First-principles data

crystal; symmetry; system; functional; result
YLa; P6₃/mmc; (101̄2) surface plane; DFT (PBE); surface formation energy 0.84 J m⁻²
CdSeO4; Pmn21; -; r2SCAN meta-GGA; magnetic moment 0.00 μB per atom